Calculated properties

| Formula | Case | Functional | Remark | Result |
|---|---|---|---|---|
| Ge(111) surface with each topmost Ge atom bonded to one H atom | etch step F2(g) → F (on a further Ge) + F (on a further Ge), with the surface's Ge-H parted, and Ge-H and H-F formed (the first reaction of F2 near the Ge-Ge back bond of (*Ge)GeF3; once the site has reacted with 2 HF), 1.25 nm² slab model | HSE06-D3(BJ)//r²SCAN+rVV10 | its k-points omit Γ, so the gap may be too wide | theoretical Eg of the thin slab before reaction, surface states included 1.85 eV; HOMO level of the slab before the etch step (E_vac = 0) -5.63 eV; position of the slab's lowest empty level prior to reaction, with the vacuum level set to zero -3.78 eV; theoretical bandgap of the thin slab with surface states in the adsorbed-product configuration 1.36 eV |
| β-Si3N4(0001) slab covered with 6.0 F/nm² and 6.0 NH/nm² | etch step (*N)2(*NH)SiF + HF(g) → (*N)(*NH)SiF2 + *NH (HF breaking the Si-N back bond (to *N)), 1.50 nm² slab model | HSE06-D3(BJ)//r²SCAN+rVV10 | one edge is a state of the slab's back; the product has a lower form | theoretical bandgap of the thin slab with surface states in the adsorbed-product configuration 5.01 eV |
| H/Si(100)-(2×1) with one H at each end of every dimer | reaction Si-H* + SiH2(NHtBu)2 → Si-NHtBu* + SiH3(NHtBu) (ligand's swap with surface hydrogen), lateral cell size 1.18 nm² | HSE06-D3(BJ)//r²SCAN+rVV10 | its k-points omit Γ, so the gap may be too wide | theoretical thin-slab Eg including surface states prior to reaction 2.12 eV; E_HOMO (slab, vs. vacuum, before reaction) -5.50 eV; slab ε_LUMO referenced to the vacuum level (before reaction) -3.38 eV; theoretical thin-slab band gap with surface states for the activated complex 2.08 eV; theoretical thin-slab band gap including surface states after the reaction and removal of any gaseous product 2.07 eV; vacuum-referenced highest occupied level of the reacted slab once any volatile product has desorbed -5.08 eV |
| α-cristobalite SiO2(101) at a single-silanol coverage of 4.9 groups/nm² | etch step (*NH)SiF(CH3)2 + HF(g) + NH3(g) → *NH2 + NH3(g) + SiF2(CH3)2(g) (HF breaking the last Si-N back bond, with NH3 as the proton's relay), 1.63 nm² slab model | HSE06-D3(BJ)//r²SCAN+rVV10 | - | theoretical Eg of the thin slab before reaction, surface states included 6.88 eV; HOMO level of the slab before the etch step (E_vac = 0) -7.90 eV; position of the slab's lowest empty level prior to reaction, with the vacuum level set to zero -1.02 eV; theoretical thin-slab band gap including surface states after the reaction step and removal of any gaseous product 6.97 eV; E_HOMO of the reacted slab (E_vac = 0, any gas product removed) -8.25 eV; slab LUMO energy vs. vacuum after reaction, with any gas-phase product removed -1.28 eV |
| Si0.5Ge0.5(100)-(2×1), with one H on each dimer atom | etch step (*Ge)(*Si)GeF2 + HF(g) + H2O(g) → (*Si)GeF3 + *GeH + H2O(g) (HF breaking the Ge-Ge back bond, with H2O as the proton's relay; once the site has reacted with 1 HF), at the Ge that starts bonded to F at 1.75, F at 1.77, Si at 2.39 and Ge at 2.42 Å, whose 2.42 Å bond breaks, 1.22 nm² cell | r²SCAN+rVV10 | its k-points omit Γ, so the gap may be too wide; one random arrangement of the alloy | theoretical Eg of the thin slab before reaction, surface states included 1.73 eV; theoretical electronic band gap of the thin slab in the transition structure, with surface states included 1.47 eV; theoretical thin-slab band gap including surface states after the reaction step and removal of any gaseous product 1.81 eV |
| amorphous Si2N2O with 1.7 × 10¹⁴ NH2/cm², 3.4 × 10¹⁴ OH/cm² and 3.4 × 10¹⁴ NH/cm² | etch step (*O)Si(OH)3 + H2O(g) + H2O(g) → *OH + H2O(g) + Si(OH)4(g) (H2O breaking the last Si-O back bond, with a second H2O as the proton's relay; once the site has reacted with 2 H2O), reacting Si initially has O nearest neighbors at 1.62, 1.63, 1.63 and 1.68 Å and loses its bond to the one at 1.68 Å, 1.18 nm² cell | HSE06-D3(BJ)//r²SCAN+rVV10 | its edge-sharing tetrahedra may be unusually reactive; one patch of a glass that a learned potential made; one site of one small amorphous model; the surface is metastable, as it has a lower form | theoretical thin-slab band gap including surface states after the reaction step and removal of any gaseous product 5.17 eV; E_HOMO of the reacted slab (E_vac = 0, any gas product removed) -6.16 eV; slab LUMO energy vs. vacuum after reaction, with any gas-phase product removed -0.98 eV |
| (0001) surface of α-Al2O3, hydroxylated with 15.3 bridging OH per nm² | reaction O-H* + Al(iBu)3 → O-Al(iBu)2* + isobutane (first ligand exchange), lateral cell size 1.37 nm² | HSE06-D3(BJ)//r²SCAN+rVV10 | - | theoretical thin-slab Eg including surface states prior to reaction 5.65 eV; E_HOMO (slab, vs. vacuum, before reaction) -6.32 eV; slab ε_LUMO referenced to the vacuum level (before reaction) -0.67 eV; theoretical thin-slab band gap with surface states for the activated complex 4.75 eV; theoretical thin-slab band gap including surface states after the reaction and removal of any gaseous product 5.06 eV; vacuum-referenced highest occupied level of the reacted slab once any volatile product has desorbed -6.09 eV |